We ran rVV10 on Ti4MoS5Se5 (P3m1) and found that its min. optical phonon freq. at Γ (imag. as negative) is 17.21 cm-1.